## amorphous HfO2 film on amorphous InGaZn4O7, In atom (bonded to 5 O at 2.04 to 2.32 Å; 3.1 Å from the defect's centre; 0.5 Å into the amorphous InGaZn4O7 from the interface) at an O vacancy (charge +2; 2.0 Å into the amorphous InGaZn4O7 from the interface) in a stack
r2SCAN ΔSCF on HSE06 geometries results
remark: atoms' shifts narrowly missed their lab check; one small model of the interface; includes a wider rearrangement of the stack; atoms move off their sites
core-level In 3d binding-energy shift (relative to the mean line inside the amorphous InGaZn4O7 without the defect): 0.55 eV

## amorphous 3:1:1 indium-gallium-zinc oxide, In atom (with a share of the trapped electrons; neighbours O at 2.12, 2.23, 2.25 and 2.28 Å; H at 2.03 Å; nearest metal Ga at 2.76 Å; 1.98 Å from the defect) at an O vacancy with one H 2.8 Å away (charge -1; as H on metal; the missing O was bonded to 3 In and 1 Ga; the metals nearest to the vacant site are Ga at 1.4 Å, In at 2.0 Å, In at 2.5 Å, In at 3.6 Å and Ga at 3.9 Å)
LAK ΔSCF on r2SCAN geometries results
remark: not checked against measurements; a learned potential made the glass; metals trap two of the electrons, and in HSE06 such forms are almost never as stable as charge +1; without the cell's charged background, about 0.2 eV higher per unit of positive charge
core-level In 3d binding-energy shift (relative to its element's mean in the defect-free film): -0.22 eV

## amorphous indium gallium oxide with an atomic In:Ga ratio of 1:2, In atom (with a share of the trapped electrons; neighbours O at 2.17 and 2.18 Å; nearest metal In at 3.08 Å; 2.49 Å from the defect) at an O vacancy holding one H (charge -1; as H on metal; the missing O was bonded to 2 In and 1 Ga; nearest metals Ga at 1.6 Å, In at 2.4 Å, In at 2.5 Å, Ga at 3.2 Å and Ga at 3.4 Å)
r2SCAN ΔSCF results
remark: not checked against measurements; a learned potential made the glass; metals trap two of the electrons, and in HSE06 such forms are almost never as stable as charge +1; includes a lasting rearrangement of the glass; without the cell's charged background, about 0.2 eV higher per unit of positive charge
core-level In 3d binding-energy shift (relative to its element's mean in the defect-free film): -0.33 eV

## amorphous 3:2:1 indium-gallium-zinc oxide, In atom (neighbours O at 2.05, 2.08, 2.09, 2.13 and 2.61 Å; nearest metal Ga at 3.18 Å; 2.47 Å from the defect) at an O vacancy (charge +2; the missing O was bonded to 2 In, 1 Ga and 1 Zn; nearest metals In at 2.5 Å, Zn at 2.5 Å, In at 2.6 Å, Ga at 3.1 Å and Ga at 3.1 Å)
LAK ΔSCF on r2SCAN geometries results
remark: not checked against measurements; a learned potential made the glass; without the cell's charged background, about 0.2 eV higher per unit of positive charge
core-level In 3d binding-energy shift (relative to its element's mean in the defect-free film): 0.26 eV

## amorphous indium zinc oxide with an atomic In:Zn ratio of 5:1, In atom (neighbours O at 2.02, 2.14, 2.23 and 2.36 Å; H at 1.75 Å; nearest metal In at 3.16 Å; 1.75 Å from the defect) at an O vacancy with one H 2.1 Å away (charge -1; as H on metal; the missing O was bonded to 3 In; the metals nearest to the vacant site are In at 1.7 Å, In at 1.8 Å, In at 2.2 Å, In at 3.6 Å and In at 3.9 Å)
HSE06 ΔSCF on r2SCAN geometries results
remark: not checked against measurements; a learned potential made the glass; the structure isn't a minimum in HSE06; metals trap two of the electrons, and in HSE06 such forms are almost never as stable as charge +1; without the cell's charged background, about 0.2 eV higher per unit of positive charge
core-level In 3d binding-energy shift (relative to its element's mean in the defect-free film): 0.06 eV

## amorphous 5:1:3 indium-gallium-zinc oxide, In atom (with a share of the trapped electrons; neighbours O at 2.15, 2.26, 2.27, 2.31 and 2.49 Å; nearest metal Zn at 2.87 Å; 2.91 Å from the defect) at interstitial H (charge -1; as a hydroxyl; nearest metals Zn at 2.3 Å, Zn at 2.4 Å, In at 2.5 Å, Zn at 2.7 Å and Ga at 2.8 Å)
HSE06 ΔSCF on r2SCAN geometries results
remark: not checked against measurements; a learned potential made the glass; the structure isn't a minimum in HSE06; it may ionize in a larger cell; metals trap two of the electrons, and in HSE06 such forms are almost never as stable as charge +1; includes a lasting rearrangement of the glass; without the cell's charged background, about 0.2 eV higher per unit of positive charge
core-level In 3d binding-energy shift (relative to its element's mean in the defect-free film): -0.66 eV

## amorphous 10:1:1 indium-gallium-zinc oxide, In atom (neighbours O at 2.09, 2.15, 2.16 and 2.21 Å; H at 1.74 Å; nearest metal Zn at 3.12 Å; 1.74 Å from the defect) at an O vacancy holding one H (charge -1; as H on metal; the missing O was bonded to 4 In; nearest metals In at 2.0 Å, In at 2.0 Å, In at 2.5 Å, In at 2.5 Å and Zn at 3.4 Å)
r2SCAN ΔSCF results
remark: not checked against measurements; a learned potential made the glass; it may ionize in a larger cell; metals trap two of the electrons, and in HSE06 such forms are almost never as stable as charge +1; without the cell's charged background, about 0.2 eV higher per unit of positive charge
core-level In 3d binding-energy shift (relative to its element's mean in the defect-free film): -0.35 eV

## amorphous Al2O3 film on amorphous InGaZnO4, In atom (bonded to 4 O at 2.11 to 2.19 Å and 1 S at 2.57 Å; bonded to the added S; 0.8 Å into the amorphous Al2O3 from the interface) at an O vacancy with added S (charge +2; 1.6 Å into the amorphous InGaZnO4 from the interface) in a stack
r2SCAN ΔSCF on HSE06 geometries results
remark: atoms' shifts narrowly missed their lab check; one small model of the interface; the band offset between the layers probably has the wrong sign
core-level In 3d binding-energy shift (relative to the mean line inside the amorphous InGaZnO4 without the defect): 0.67 eV

## amorphous indium zinc oxide with an atomic In:Zn ratio of 2:1, In atom (neighbours O at 2.08, 2.10, 2.11, 2.14 and 2.63 Å; H at 1.98 Å; nearest metal In at 3.31 Å; 1.98 Å from the defect) at an O vacancy holding two H (charge +2; as one H on metal and a hydroxyl; the missing O was bonded to 3 In and 1 Zn; nearest metals In at 2.1 Å, In at 2.1 Å, In at 2.6 Å, Zn at 2.9 Å and In at 3.2 Å)
LAK ΔSCF on r2SCAN geometries results
remark: not checked against measurements; a learned potential made the glass; without the cell's charged background, about 0.2 eV higher per unit of positive charge
core-level In 3d binding-energy shift (relative to its element's mean in the defect-free film): -0.20 eV

## amorphous In-Ga oxide (In:Ga = 3:1), In atom (with a share of the trapped electrons; neighbours O at 2.15, 2.15, 2.20, 2.28 and 2.33 Å; nearest metal In at 2.96 Å; 3.13 Å from the defect) at interstitial H (charge -1; as a hydroxyl; nearest metals Ga at 2.4 Å, In at 2.6 Å, In at 2.7 Å, In at 2.8 Å and In at 2.9 Å)
HSE06 ΔSCF on r2SCAN geometries results
remark: not checked against measurements; a learned potential made the glass; metals trap two of the electrons, and in HSE06 such forms are almost never as stable as charge +1; includes a lasting rearrangement of the glass; without the cell's charged background, about 0.2 eV higher per unit of positive charge
core-level In 3d binding-energy shift (relative to its element's mean in the defect-free film): -0.56 eV

## amorphous 4:1:1 indium-gallium-zinc oxide, In atom (neighbours O at 2.12, 2.13, 2.14, 2.18 and 2.22 Å; nearest metal Ga at 3.15 Å; 2.54 Å from the defect) at interstitial H (charge +1; as a hydroxyl; nearest metals In at 2.5 Å, Zn at 2.5 Å, In at 2.6 Å, In at 2.8 Å and In at 3.0 Å)
r2SCAN ΔSCF results
remark: not checked against measurements; a learned potential made the glass; without the cell's charged background, about 0.2 eV higher per unit of positive charge
core-level In 3d binding-energy shift (relative to its element's mean in the defect-free film): 0.74 eV

## non-crystalline In2O3, In atom (neighbours O at 2.12, 2.12, 2.14, 2.20, 2.25 and 2.38 Å; nearest metal In at 3.32 Å; 2.42 Å from the defect) at interstitial H (charge +1; as a hydroxyl; nearest metals In at 2.4 Å, In at 2.6 Å, In at 2.7 Å, In at 2.9 Å and In at 3.0 Å)
HSE06 ΔSCF on r2SCAN geometries results
remark: not checked against measurements; a learned potential made the glass; without the cell's charged background, about 0.2 eV higher per unit of positive charge
core-level In 3d binding-energy shift (relative to its element's mean in the defect-free film): 0.07 eV

## amorphous SiO2 film on amorphous InGaZnO4, In atom (bonded to 6 O at 2.03 to 2.37 Å; 3.2 Å from the defect's centre; 1.8 Å into the amorphous InGaZnO4 from the interface) at a Ga vacancy with added H (charge -2; 3.0 Å into the amorphous InGaZnO4 from the interface) in a stack
r2SCAN ΔSCF on HSE06 geometries results
remark: atoms' shifts narrowly missed their lab check; one small model of the interface; includes a wider rearrangement of the stack
core-level In 3d binding-energy shift (relative to the same atom without the defect): -0.14 eV

## amorphous InGaZnO4 (cooled at 3 K/ps), In atom (neighbours O at 2.05, 2.11, 2.16, 2.16 and 2.36 Å; nearest metal Ga at 3.03 Å), defect-free, quenched sample 6
HSE06 ΔSCF on r2SCAN geometries results
remark: not checked against measurements; a learned potential made the glass
core-level In 3d binding-energy shift (relative to its element's mean in the defect-free film): 0.35 eV

## amorphous 2:3:1 indium-gallium-zinc oxide, In atom (neighbours O at 2.13, 2.14, 2.14, 2.21 and 2.21 Å; H at 1.92 Å; nearest metal Ga at 3.17 Å; 1.92 Å from the defect) at interstitial H (charge -1; as H on metal; nearest metals In at 1.9 Å, In at 1.9 Å, In at 2.8 Å, Ga at 3.0 Å and Ga at 3.1 Å)
HSE06 ΔSCF on r2SCAN geometries results
remark: not checked against measurements; a learned potential made the glass; usually not the lowest form at this charge; includes a lasting rearrangement of the glass; without the cell's charged background, about 0.2 eV higher per unit of positive charge
core-level In 3d binding-energy shift (relative to its element's mean in the defect-free film): -0.56 eV

## amorphous In-Ga-Zn oxide (In:Ga:Zn = 2:1:2), In atom (neighbours O at 2.09, 2.18, 2.20, 2.22 and 2.33 Å; H at 1.81 Å; nearest metal Zn at 2.89 Å; 1.81 Å from the defect) at an O vacancy holding one H (charge +1; as H on metal; the missing O was bonded to 2 In and 1 Ga; nearest metals In at 2.0 Å, Ga at 2.0 Å, In at 2.1 Å, Ga at 3.2 Å and Zn at 3.6 Å)
HSE06 ΔSCF on r2SCAN geometries results
remark: not checked against measurements; a learned potential made the glass; includes a lasting rearrangement of the glass; without the cell's charged background, about 0.2 eV higher per unit of positive charge
core-level In 3d binding-energy shift (relative to its element's mean in the defect-free film): -0.15 eV

## amorphous indium zinc oxide with an atomic In:Zn ratio of 1:1, In atom (with a share of the trapped electrons; neighbours O at 2.18, 2.21, 2.24 and 2.34 Å; nearest metal Zn at 2.72 Å; 3.32 Å from the defect) at interstitial H (charge -1; as a hydroxyl; nearest metals Zn at 2.5 Å, Zn at 2.6 Å, Zn at 2.7 Å, In at 2.9 Å and Zn at 3.2 Å)
r2SCAN ΔSCF results
remark: not checked against measurements; a learned potential made the glass; it may ionize in a larger cell; metals trap two of the electrons, and in HSE06 such forms are almost never as stable as charge +1; without the cell's charged background, about 0.2 eV higher per unit of positive charge
core-level In 3d binding-energy shift (relative to its element's mean in the defect-free film): -0.51 eV

## amorphous indium gallium oxide with an atomic In:Ga ratio of 2:1, In atom (with a share of the trapped electrons; neighbours O at 2.11, 2.14, 2.29, 2.37 and 2.38 Å; nearest metal In at 2.89 Å; 1.94 Å from the defect) at an O vacancy (charge 0; the missing O was bonded to 3 In; nearest metals In at 1.6 Å, In at 1.9 Å, In at 2.3 Å, In at 3.3 Å and In at 3.5 Å)
HSE06 ΔSCF on r2SCAN geometries results
remark: not checked against measurements; a learned potential made the glass
core-level In 3d binding-energy shift (relative to its element's mean in the defect-free film): -0.47 eV

## amorphous In-Ga-Zn oxide (In:Ga:Zn = 1:3:6), In atom (with a share of the trapped electrons; neighbours O at 2.16, 2.19, 2.24 and 2.27 Å; nearest metal In at 2.84 Å; 2.75 Å from the defect) at interstitial H (charge -1; as a hydroxyl; nearest metals Zn at 2.5 Å, Zn at 2.6 Å, In at 2.7 Å, In at 2.8 Å and In at 3.1 Å)
LAK ΔSCF on r2SCAN geometries results
remark: not checked against measurements; a learned potential made the glass; metals trap two of the electrons, and in HSE06 such forms are almost never as stable as charge +1; without the cell's charged background, about 0.2 eV higher per unit of positive charge
core-level In 3d binding-energy shift (relative to its element's mean in the defect-free film): -0.14 eV

## amorphous 1:1:2 indium-gallium-zinc oxide, In atom (with a share of the trapped electrons; neighbours O at 2.14, 2.16, 2.18 and 2.32 Å; nearest metal Ga at 2.58 Å; 4.2 Å from the defect) at interstitial H (charge -1; as a hydroxyl; nearest metals Zn at 2.5 Å, Ga at 2.5 Å, Zn at 2.6 Å, Ga at 2.7 Å and Zn at 2.8 Å)
HSE06 ΔSCF on r2SCAN geometries results
remark: not checked against measurements; a learned potential made the glass; metals trap two of the electrons, and in HSE06 such forms are almost never as stable as charge +1; includes a lasting rearrangement of the glass; without the cell's charged background, about 0.2 eV higher per unit of positive charge
core-level In 3d binding-energy shift (relative to its element's mean in the defect-free film): -0.41 eV